Simulation summary

We ran r2SCAN+D3(BJ)-ATM on neutral In on the Sb site (site 1 of 2) in ordered InAs0.4Sb0.6 in Cm (calculated in a cell of 30 atoms) and found that its computed gap between filled and empty levels is 0.000 eV.

When Sc3Ru2Au in P4/mmm is calculated with PBEsol (remark: without LO-TO splitting), the highest zone-center phonon frequency is 316 cm-1.

When the (010) facet of strontium zinc oxide in Pnma (6.6-Å-thick slab) is calculated with r2SCAN+D4, the surface energy is 1.21 J/m2.

When the (100) facet of Zr3Al2 in P42/mnm (7.6-Å-thick slab) is calculated with HSE06, the work function is 3.64 eV.

When the (11-20) facet of HgP2 in Cm (10.0-Å-thick slab) is calculated with PBEsol, the work function is 4.62 eV.

We ran r2SCAN+rVV10 on the (110) surface of PtAu3 in P4/mmm (8.1 Å film) and found that its computed band gap is 0.00 eV.

When the (010) facet of VRh5 in Cmmm (11.2-Å-thick slab) is calculated with r2SCAN, the density of states within about 0.2 eV of the Fermi level is 0.941 states/eV per atom.

When the (001) facet of LaPdIn2 in Cmcm (7.5-Å-thick slab) is calculated with HSE06, the work function is 3.80 eV.

When ScPd7Ga2 in I4/mmm is calculated with r2SCAN+SOC (remark: doubtful: it includes the strain energy of another functional's geometry), the formation energy is -0.69 eV/atom.

When a neutral Sr vacancy in Sr2IrGaO6 in C2/m (30-atom cell, from the pure elements) is calculated with PBEsol (remark: doubtful: two programs disagree under PBEsol), the formation energy is 6.78 eV.

We ran r2SCAN on Sr2Zn3Al5 in P-4m2 (remark: doubtful) and found that its density of states within about 0.4 eV of the Fermi level is 0.324 states/eV per atom.

When the (110) facet of Rb2Pt3S4 in Fmmm (8.3-Å-thick slab) is calculated with HSE06, the work function is 4.40 eV.

We ran r2SCAN+rVV10 on IrCo2NiGa4 in R-3m and found that its density of states within about 0.2 eV of the Fermi level is 0.247 states/eV per atom, its spin polarisation near the Fermi level is 11.37 % and its largest spin moment on one atom is 1.097 μB.

We ran HSE06 on HfTa2Al2 in P4/mbm and found that its computed band gap is 0.00 eV.

When a nanosheet of germanium telluride in P3m1 (2-layer slab) is calculated with HSE06, the computed band gap is 1.31 eV. Experiment gives bulk GeTe (amorphous) an optical gap of 0.52 eV (298 K, photon energy where absorption coefficient is 100 cm-1).

We ran HSE06 on I substituting for Te (site 1 of 2) in Y8BTe4Se3 in R-3m (1 in 8) and found that its density of states within about 0.4 eV of the Fermi level is 0.311 states/eV per atom.

We ran r2SCAN on the (100) surface of BaMgCu in P4/nmm (10.8 Å film) and found that its density of states within about 0.2 eV of the Fermi level is 0.777 states/eV per atom.

When neutral Mg on the Sn site (site 1 of 2) in CsRbMgSn in Amm2 (calculated in a cell of 32 atoms) is calculated with r2SCAN+D3(BJ), the net spin moment of the cell is 2 μB and the largest spin moment on one atom is 0.155 μB.

When neutral interstitial vanadium in Ti9VSi6 in P312 (32-atom cell, chemical potentials of the pure elements) is calculated with PBEsol, the formation energy is 2.40 eV.

We ran HSE06 on the (001) facet of thallium nickelate in Pnma (7.8-Å-thick slab) (remark: doubtful) and found that its computed band gap is 0.73 eV.

We ran SevenNet-l3i5+D3(BJ) (machine-learned potential) on As on the Se site (site 3 of 4) in Hf2ZrSnSe8 in P2/m (1 of 16 replaced) and found that its substitution energy is 1.19 eV.

When N substituting for O (site 1 of 3) in Mg5ZnO6 in R32 (1 in 24) is calculated with MACE-MPA-0 (machine-learned potential), the substitution energy is 5.72 eV.

We ran WC on a neutral vacancy on the Rh sublattice in CaRhGe2 in C2/m (32-atom cell, chemical potentials of the pure elements) (remark: doubtful: it includes the strain energy of another functional's geometry) and found that its formation energy is 1.96 eV.

When Pt on the Ge site in kesterite-type copper zinc germanium sulfide (1 of 4 replaced) is calculated with MACE-MPA-0 (machine-learned potential), the substitution energy is 1.41 eV.